Simulation summary

[PBE] W2MoSi6 [C2/m], aluminum incorporated on the silicon sublattice (AlSi) (next to 3 Mo, 5 Si and 2 W), site fraction 1/18: energy of substitution = 0.10 eV
[PBE] Ge3Si3N8 [P-6], Sb substituting for Ge, 1 in 6: energy of substitution = 3.89 eV
[LDA] GeSi7 [Amm2], Bi substituting for Ge, 1 in 4 (remark: doubtful: it includes the strain energy of another functional's geometry): energy of substitution = 1.43 eV
[PBEsol] TiCo2NiSi5 [Imm2], tungsten incorporated on the titanium sublattice (WTi), site fraction 1/4: energy of substitution = 1.31 eV
[PBE+D4] Be3CuO4 [Amm2], chlorine incorporated on the oxygen sublattice (ClO) (next to 4 Be), site fraction 1/16 (remark: doubtful: it includes the strain energy of another functional's geometry): energy of substitution = 1.83 eV
[PBE] Nowotny–Juza LiZnP, magnesium incorporated on the lithium sublattice (MgLi), site fraction 1/16 (remark: doubtful: it includes the strain energy of another functional's geometry): energy of substitution = 1.84 eV
[PBE] In2GaAlO6 [R3], mercury incorporated on the aluminum sublattice (HgAl), site fraction 1/4: energy of substitution = 8.58 eV
[LAK] Cd2HgSeTe2 [P3m1], As substituting for Se, 1 in 4 (remark: doubtful: it includes the strain energy of another functional's geometry): energy of substitution = 1.93 eV
[PBE] MgAl2O4 [R3m], nitrogen incorporated on the oxygen sublattice (NO) (site 2 of 4), site fraction 1/16: energy of substitution = 6.01 eV
[r²SCAN] InAlN2 [P3m1], lead incorporated on the indium sublattice (PbIn) (site 3 of 3), site fraction 1/9: energy of substitution = 2.60 eV
[PET-MAD-S 1.6 (machine-learned potential)] HfTi2N3 [P-3m1], Sn substituting for Hf, 1 in 4: energy of substitution = 5.69 eV
[LDA] InGa3O6 [R3], aluminum incorporated on the gallium sublattice (AlGa) (site 3 of 3), site fraction 1/12 (remark: doubtful: it includes the strain energy of another functional's geometry): energy of substitution = -2.91 eV
[PBEsol] ilmenite NaBiO3, mercury incorporated on the sodium sublattice (HgNa), site fraction 1/6 (remark: doubtful: it includes the strain energy of another functional's geometry): energy of substitution = 2.52 eV
[LDA] Ga2BP3 [Cc], Se substituting for P (site 2 of 3), 1 in 18 (remark: doubtful): energy of substitution = 0.89 eV
[PBE+D3] β-InSe, arsenic incorporated on the selenium sublattice (AsSe), site fraction 1/16 (remark: doubtful: it includes the strain energy of another functional's geometry): energy of substitution = 1.50 eV
[r2SCAN+rVV10] SnGe2Sb2Te6 [Cm], Cu substituting for Ge (site 1 of 2), 1 in 6: energy of substitution = 0.08 eV
[r²SCAN] Ti6CN5 [P2/m], molybdenum incorporated on the titanium sublattice (MoTi) (site 2 of 4), site fraction 1/12 (remark: doubtful: it includes the strain energy of another functional's geometry): energy of substitution = 3.20 eV
[PBEsol] Al3GaN4 [Pm-3m], Se substituting for N (next to 6 Al), 1 in 16: energy of substitution = 7.05 eV
[MACE-MPA-0 (machine-learned potential)] Cd2ZrO4 [I41/amd], chlorine incorporated on the oxygen sublattice (ClO), site fraction 1/16: energy of substitution = 1.39 eV
[MACE-MPA-0 (machine-learned potential)] CdSnAs2 [R-3m], gallium incorporated on the tin sublattice (GaSn), site fraction 1/7: energy of substitution = 0.10 eV
[SevenNet-0 (machine-learned potential)] hexagonal La2O3 [P-3m1], nitrogen incorporated on the oxygen sublattice (NO) (6-fold site), +1.5% biaxial strain in the (0001) plane, 1/18 doping: energy of substitution = 4.89 eV
[MACE-MPA-0 (machine-learned potential)] ZnSiN2 [R3m], carbon incorporated on the nitrogen sublattice (CN) (next to 1 Si), site fraction 1/14: energy of substitution = 2.47 eV
[PBEsol] Na3Sb [Cmcm], tin incorporated on the antimony sublattice (SnSb), -1.2% biaxial strain in the (11-20) plane, 1/8 doping: energy of substitution = 1.45 eV
[LDA] InGa2AsSb2 [I-4m2], hafnium incorporated on the indium sublattice (HfIn), site fraction 1/5 (remark: doubtful: it includes the strain energy of another functional's geometry): energy of substitution = 1.12 eV
[LDA] Ta2NbWAl12 [Pmmm], zinc incorporated on the aluminum sublattice (ZnAl) (site 1 of 6), site fraction 1/24 (remark: doubtful: it includes the strain energy of another functional's geometry): energy of substitution = -0.08 eV
[AM05] KSrVO4 [Pnma], lead incorporated on the strontium sublattice (Pb_Sr), site fraction 1/4 (remark: doubtful: it includes the strain energy of another functional's geometry): energy of substitution = 4.52 eV
[PBEsol] HfZrGe2O8 [I-4], antimony incorporated on the germanium sublattice (SbGe) (site 2 of 2), site fraction 1/4 (remark: doubtful): energy of substitution = 2.65 eV
[PET-OMat-S (machine-learned potential)] HfTe2 [Fd-3m], titanium incorporated on the hafnium sublattice (TiHf), site fraction 1/16: energy of substitution = 0.52 eV
[SevenNet-l3i5 (machine-learned potential)] ZnGeCS [I212121], I substituting for S, 1 in 8: energy of substitution = 1.51 eV
[PW91] Li2PdIn [F-43m], Ga substituting for In, 1 in 8 (remark: doubtful: it includes the strain energy of another functional's geometry): energy of substitution = -0.16 eV
[PBE] AlCu [P-1], lead incorporated on the aluminum sublattice (PbAl) (next to 5 Al and 6 Cu), site fraction 1/15 (remark: doubtful: it includes the strain energy of another functional's geometry): energy of substitution = 1.73 eV
[PET-OMat-S (machine-learned potential)] Ti2Ru2IrRhAl2 [I4mm], cobalt incorporated on the iridium sublattice (CoIr), site fraction 1/4: energy of substitution = 1.01 eV